gaseous SiEt2, name: diethylsilicon by binary-encounter-Bethe (BEB) theory on Hartree-Fock orbitals with an ωB97M-V threshold (remark: not checked against measurements) → electron-impact TICS at 8 eV 0.0108 Å², electron-impact TICS at 10 eV 0.679 Å², electron-impact TICS at 12 eV 1.40 Å², electron-impact TICS at 15 eV 2.86 Å², electron-impact TICS at 20 eV 6.24 Å², electron-impact TICS at 30 eV 11.0 Å²
gaseous Co(SiH3)(CO)3, name: tricarbonyl(silyl)cobalt by binary-encounter-Bethe (BEB) theory on Hartree-Fock orbitals with an ωB97M-V threshold (remark: not checked against measurements; its ionization threshold is unsure; Hartree-Fock's electronic state may differ from DFT's) → electron-impact TICS at 8 eV 0.0151 Å², electron-impact TICS at 10 eV 0.414 Å², electron-impact TICS at 12 eV 0.870 Å², electron-impact TICS at 15 eV 1.73 Å², electron-impact TICS at 20 eV 3.67 Å², electron-impact TICS at 30 eV 7.95 Å²
gaseous Hf(OH), name: hydroxohafnium by binary-encounter-Bethe (BEB) theory on Hartree-Fock orbitals with an ωB97M-V threshold (remark: not checked against measurements; its ionization threshold is unsure; Hartree-Fock's electronic state may differ from DFT's) → electron-impact TICS at 8 eV 0.767 Å², electron-impact TICS at 10 eV 2.10 Å², electron-impact TICS at 12 eV 3.17 Å², electron-impact TICS at 15 eV 4.38 Å², electron-impact TICS at 20 eV 5.88 Å², electron-impact TICS at 30 eV 7.37 Å²
gaseous SiH2(OiPr), name: dihydrido(isopropoxo)silicon by binary-encounter-Bethe (BEB) theory on Hartree-Fock orbitals with an ωB97M-V threshold (remark: not checked against measurements) → electron-impact TICS at 8 eV 0.0426 Å², electron-impact TICS at 10 eV 0.367 Å², electron-impact TICS at 12 eV 0.653 Å², electron-impact TICS at 15 eV 1.60 Å², electron-impact TICS at 20 eV 4.36 Å², electron-impact TICS at 30 eV 8.65 Å²
gaseous SbI2, name: antimony diiodide by binary-encounter-Bethe (BEB) theory on Hartree-Fock orbitals with an ωB97M-V threshold (remark: not checked against measurements) → electron-impact TICS at 8 eV 0.0197 Å², electron-impact TICS at 10 eV 0.428 Å², electron-impact TICS at 12 eV 2.05 Å², electron-impact TICS at 15 eV 5.27 Å², electron-impact TICS at 20 eV 9.20 Å², electron-impact TICS at 30 eV 13.3 Å²
gaseous Ga(NMe3), name: (trimethylamine)gallium by binary-encounter-Bethe (BEB) theory on Hartree-Fock orbitals with an ωB97M-V threshold (remark: not checked against measurements) → electron-impact TICS at 8 eV 2.05 Å², electron-impact TICS at 10 eV 3.04 Å², electron-impact TICS at 12 eV 3.95 Å², electron-impact TICS at 15 eV 5.20 Å², electron-impact TICS at 20 eV 7.83 Å², electron-impact TICS at 30 eV 11.6 Å²
gaseous Mo(N2), name: (dinitrogen)molybdenum by binary-encounter-Bethe (BEB) theory on Hartree-Fock orbitals with an ωB97M-V threshold (remark: not checked against measurements; Hartree-Fock's electronic state may differ from DFT's) → electron-impact TICS at 8 eV 0.379 Å², electron-impact TICS at 10 eV 1.16 Å², electron-impact TICS at 12 eV 2.22 Å², electron-impact TICS at 15 eV 3.48 Å², electron-impact TICS at 20 eV 5.13 Å², electron-impact TICS at 30 eV 7.29 Å²
gaseous GeMe(OMe)2, name: dimethoxo(methyl)germanium by binary-encounter-Bethe (BEB) theory on Hartree-Fock orbitals with an ωB97M-V threshold (remark: not checked against measurements) → electron-impact TICS at 8 eV 0.0167 Å², electron-impact TICS at 10 eV 0.270 Å², electron-impact TICS at 12 eV 0.538 Å², electron-impact TICS at 15 eV 1.59 Å², electron-impact TICS at 20 eV 4.45 Å², electron-impact TICS at 30 eV 9.13 Å²
gaseous In(SiH3), name: (silyl)indium by binary-encounter-Bethe (BEB) theory on Hartree-Fock orbitals with an ωB97M-V threshold (remark: not checked against measurements) → electron-impact TICS at 8 eV 0.220 Å², electron-impact TICS at 10 eV 1.05 Å², electron-impact TICS at 12 eV 1.74 Å², electron-impact TICS at 15 eV 3.41 Å², electron-impact TICS at 20 eV 5.63 Å², electron-impact TICS at 30 eV 8.10 Å²
gaseous Ta(NtBu)(NMe2)2, name: (tert-butylimido)bis(dimethylamido)tantalum by binary-encounter-Bethe (BEB) theory on Hartree-Fock orbitals with an ωB97M-V threshold (remark: not checked against measurements; Hartree-Fock's electronic state may differ from DFT's) → electron-impact TICS at 8 eV 0.324 Å², electron-impact TICS at 10 eV 1.00 Å², electron-impact TICS at 12 eV 2.38 Å², electron-impact TICS at 15 eV 5.23 Å², electron-impact TICS at 20 eV 12.2 Å², electron-impact TICS at 30 eV 22.5 Å²
gaseous SnMe2, name: dimethyltin by binary-encounter-Bethe (BEB) theory on Hartree-Fock orbitals with an ωB97M-V threshold (remark: not checked against measurements) → electron-impact TICS at 8 eV 0.00533 Å², electron-impact TICS at 10 eV 0.690 Å², electron-impact TICS at 12 eV 1.56 Å², electron-impact TICS at 15 eV 2.75 Å², electron-impact TICS at 20 eV 5.40 Å², electron-impact TICS at 30 eV 8.58 Å²
gaseous SnMe2Et, name: ethyldimethyltin by binary-encounter-Bethe (BEB) theory on Hartree-Fock orbitals with an ωB97M-V threshold (remark: not checked against measurements) → electron-impact TICS at 8 eV 0.198 Å², electron-impact TICS at 10 eV 0.649 Å², electron-impact TICS at 12 eV 1.49 Å², electron-impact TICS at 15 eV 2.96 Å², electron-impact TICS at 20 eV 6.74 Å², electron-impact TICS at 30 eV 11.8 Å²
gaseous MoCp(allyl), name: (allyl)(cyclopentadienyl)molybdenum by binary-encounter-Bethe (BEB) theory on Hartree-Fock orbitals with an ωB97M-V threshold (remark: not checked against measurements; Hartree-Fock's electronic state may differ from DFT's; a ground state's spin is unsure) → electron-impact TICS at 8 eV 0.271 Å², electron-impact TICS at 10 eV 1.12 Å², electron-impact TICS at 12 eV 2.77 Å², electron-impact TICS at 15 eV 5.33 Å², electron-impact TICS at 20 eV 10.3 Å², electron-impact TICS at 30 eV 17.4 Å²
gaseous BMe2(OH2), name: aquadimethylboron by binary-encounter-Bethe (BEB) theory on Hartree-Fock orbitals with an ωB97M-V threshold (remark: not checked against measurements) → electron-impact TICS at 8 eV 0.590 Å², electron-impact TICS at 10 eV 1.06 Å², electron-impact TICS at 12 eV 1.43 Å², electron-impact TICS at 15 eV 2.34 Å², electron-impact TICS at 20 eV 4.63 Å², electron-impact TICS at 30 eV 7.94 Å²
gaseous LuCl2, name: lutetium dichloride by binary-encounter-Bethe (BEB) theory on Hartree-Fock orbitals with an ωB97M-V threshold (remark: not checked against measurements; Hartree-Fock's electronic state may differ from DFT's) → electron-impact TICS at 8 eV 0.171 Å², electron-impact TICS at 10 eV 0.537 Å², electron-impact TICS at 12 eV 0.840 Å², electron-impact TICS at 15 eV 2.31 Å², electron-impact TICS at 20 eV 4.90 Å², electron-impact TICS at 30 eV 7.87 Å²
gaseous AlH(iBu), name: hydrido(isobutyl)aluminium by binary-encounter-Bethe (BEB) theory on Hartree-Fock orbitals with an ωB97M-V threshold (remark: not checked against measurements) → electron-impact TICS at 8 eV 0.272 Å², electron-impact TICS at 10 eV 0.771 Å², electron-impact TICS at 12 eV 1.37 Å², electron-impact TICS at 15 eV 2.89 Å², electron-impact TICS at 20 eV 6.28 Å², electron-impact TICS at 30 eV 10.9 Å²
gaseous ZrCpH, name: (cyclopentadienyl)hydridozirconium by binary-encounter-Bethe (BEB) theory on Hartree-Fock orbitals with an ωB97M-V threshold (remark: not checked against measurements; Hartree-Fock's electronic state may differ from DFT's) → electron-impact TICS at 8 eV 0.552 Å², electron-impact TICS at 10 eV 1.43 Å², electron-impact TICS at 12 eV 3.03 Å², electron-impact TICS at 15 eV 5.07 Å², electron-impact TICS at 20 eV 8.48 Å², electron-impact TICS at 30 eV 13.0 Å²
gaseous Bi(NMe2), name: (dimethylamido)bismuth by binary-encounter-Bethe (BEB) theory on Hartree-Fock orbitals with an ωB97M-V threshold (remark: not checked against measurements; its ionization threshold is unsure; a ground state's spin is unsure) → electron-impact TICS at 8 eV 0.210 Å², electron-impact TICS at 10 eV 1.01 Å², electron-impact TICS at 12 eV 2.03 Å², electron-impact TICS at 15 eV 3.55 Å², electron-impact TICS at 20 eV 6.26 Å², electron-impact TICS at 30 eV 9.94 Å²
gaseous SiH2(NEt2)2, name: bis(diethylamino)silane (BDEAS) by binary-encounter-Bethe (BEB) theory on Hartree-Fock orbitals with an ωB97M-V threshold (remark: not checked against measurements) → electron-impact TICS at 8 eV 0.0134 Å², electron-impact TICS at 10 eV 0.432 Å², electron-impact TICS at 12 eV 1.03 Å², electron-impact TICS at 15 eV 3.15 Å², electron-impact TICS at 20 eV 9.39 Å², electron-impact TICS at 30 eV 19.0 Å²
gaseous Ru(EtCp)Me(CO), name: carbonyl(ethylcyclopentadienyl)(methyl)ruthenium by binary-encounter-Bethe (BEB) theory on Hartree-Fock orbitals with an ωB97M-V threshold (remark: not checked against measurements; Hartree-Fock's electronic state may differ from DFT's) → electron-impact TICS at 8 eV 0.119 Å², electron-impact TICS at 10 eV 0.676 Å², electron-impact TICS at 12 eV 1.82 Å², electron-impact TICS at 15 eV 4.09 Å², electron-impact TICS at 20 eV 9.37 Å², electron-impact TICS at 30 eV 17.6 Å²
gaseous Y(MeCp), name: (methylcyclopentadienyl)yttrium by binary-encounter-Bethe (BEB) theory on Hartree-Fock orbitals with an ωB97M-V threshold (remark: not checked against measurements; Hartree-Fock's electronic state may differ from DFT's; a ground state's spin is unsure) → electron-impact TICS at 8 eV 2.70 Å², electron-impact TICS at 10 eV 4.51 Å², electron-impact TICS at 12 eV 6.28 Å², electron-impact TICS at 15 eV 8.29 Å², electron-impact TICS at 20 eV 11.7 Å², electron-impact TICS at 30 eV 16.1 Å²
gaseous Rh(EtCp)(C2H4), name: (ethylcyclopentadienyl)(ethylene)rhodium by binary-encounter-Bethe (BEB) theory on Hartree-Fock orbitals with an ωB97M-V threshold (remark: not checked against measurements; Hartree-Fock's electronic state may differ from DFT's) → electron-impact TICS at 8 eV 0.339 Å², electron-impact TICS at 10 eV 1.01 Å², electron-impact TICS at 12 eV 2.26 Å², electron-impact TICS at 15 eV 4.85 Å², electron-impact TICS at 20 eV 10.3 Å², electron-impact TICS at 30 eV 18.6 Å²
gaseous ScCl, name: scandium monochloride by binary-encounter-Bethe (BEB) theory on Hartree-Fock orbitals with an ωB97M-V threshold (remark: not checked against measurements; its ionization threshold is unsure; Hartree-Fock's electronic state may differ from DFT's; a ground state's spin is unsure; spin-contaminated) → electron-impact TICS at 8 eV 0.602 Å², electron-impact TICS at 10 eV 1.32 Å², electron-impact TICS at 12 eV 1.94 Å², electron-impact TICS at 15 eV 3.38 Å², electron-impact TICS at 20 eV 5.19 Å², electron-impact TICS at 30 eV 6.96 Å²
gaseous BHMe, name: hydrido(methyl)boron by binary-encounter-Bethe (BEB) theory on Hartree-Fock orbitals with an ωB97M-V threshold (remark: not checked against measurements) → electron-impact TICS at 8 eV 0.0171 Å², electron-impact TICS at 10 eV 0.310 Å², electron-impact TICS at 12 eV 0.575 Å², electron-impact TICS at 15 eV 0.997 Å², electron-impact TICS at 20 eV 2.27 Å², electron-impact TICS at 30 eV 4.07 Å²
gaseous BMe(NH3), name: ammine(methyl)boron by binary-encounter-Bethe (BEB) theory on Hartree-Fock orbitals with an ωB97M-V threshold (remark: not checked against measurements) → electron-impact TICS at 8 eV 0.815 Å², electron-impact TICS at 10 eV 1.70 Å², electron-impact TICS at 12 eV 2.40 Å², electron-impact TICS at 15 eV 3.33 Å², electron-impact TICS at 20 eV 5.00 Å², electron-impact TICS at 30 eV 7.44 Å²
gaseous GaMe(OH), name: hydroxo(methyl)gallium by binary-encounter-Bethe (BEB) theory on Hartree-Fock orbitals with an ωB97M-V threshold (remark: not checked against measurements) → electron-impact TICS at 8 eV 0.0323 Å², electron-impact TICS at 10 eV 0.302 Å², electron-impact TICS at 12 eV 0.577 Å², electron-impact TICS at 15 eV 1.23 Å², electron-impact TICS at 20 eV 2.91 Å², electron-impact TICS at 30 eV 5.24 Å²
gaseous Rh(MeCp)(CO), name: carbonyl(methylcyclopentadienyl)rhodium by binary-encounter-Bethe (BEB) theory on Hartree-Fock orbitals with an ωB97M-V threshold (remark: not checked against measurements; Hartree-Fock's electronic state may differ from DFT's; a ground state's spin is unsure) → electron-impact TICS at 8 eV 0.314 Å², electron-impact TICS at 10 eV 0.966 Å², electron-impact TICS at 12 eV 1.98 Å², electron-impact TICS at 15 eV 3.88 Å², electron-impact TICS at 20 eV 7.95 Å², electron-impact TICS at 30 eV 14.4 Å²
gaseous Mo(CO)2(PH3), name: dicarbonyl(phosphine)molybdenum by binary-encounter-Bethe (BEB) theory on Hartree-Fock orbitals with an ωB97M-V threshold (remark: not checked against measurements; Hartree-Fock's electronic state may differ from DFT's) → electron-impact TICS at 8 eV 0.358 Å², electron-impact TICS at 10 eV 1.62 Å², electron-impact TICS at 12 eV 2.77 Å², electron-impact TICS at 15 eV 4.43 Å², electron-impact TICS at 20 eV 7.82 Å², electron-impact TICS at 30 eV 12.6 Å²
gaseous RhCp(chd), name: (1,3-cyclohexadiene)(cyclopentadienyl)rhodium by binary-encounter-Bethe (BEB) theory on Hartree-Fock orbitals with an ωB97M-V threshold (remark: not checked against measurements; Hartree-Fock's electronic state may differ from DFT's) → electron-impact TICS at 8 eV 0.211 Å², electron-impact TICS at 10 eV 1.07 Å², electron-impact TICS at 12 eV 2.45 Å², electron-impact TICS at 15 eV 5.37 Å², electron-impact TICS at 20 eV 11.5 Å², electron-impact TICS at 30 eV 20.6 Å²
gaseous RuEt(CO), name: carbonyl(ethyl)ruthenium by binary-encounter-Bethe (BEB) theory on Hartree-Fock orbitals with an ωB97M-V threshold (remark: not checked against measurements; Hartree-Fock's electronic state may differ from DFT's) → electron-impact TICS at 8 eV 0.0673 Å², electron-impact TICS at 10 eV 0.427 Å², electron-impact TICS at 12 eV 1.39 Å², electron-impact TICS at 15 eV 2.85 Å², electron-impact TICS at 20 eV 5.72 Å², electron-impact TICS at 30 eV 10.0 Å²
gaseous FeCp(SiH3)(CO)2, name: dicarbonyl(cyclopentadienyl)(silyl)iron by binary-encounter-Bethe (BEB) theory on Hartree-Fock orbitals with an ωB97M-V threshold (remark: not checked against measurements; Hartree-Fock's electronic state may differ from DFT's) → electron-impact TICS at 8 eV 0.00451 Å², electron-impact TICS at 10 eV 0.405 Å², electron-impact TICS at 12 eV 1.22 Å², electron-impact TICS at 15 eV 2.84 Å², electron-impact TICS at 20 eV 6.49 Å², electron-impact TICS at 30 eV 13.2 Å²
gaseous InEt(hmds), name: (bis(trimethylsilyl)amido)(ethyl)indium by binary-encounter-Bethe (BEB) theory on Hartree-Fock orbitals with an ωB97M-V threshold (remark: not checked against measurements) → electron-impact TICS at 8 eV 0.238 Å², electron-impact TICS at 10 eV 0.699 Å², electron-impact TICS at 12 eV 1.66 Å², electron-impact TICS at 15 eV 4.53 Å², electron-impact TICS at 20 eV 12.6 Å², electron-impact TICS at 30 eV 23.8 Å²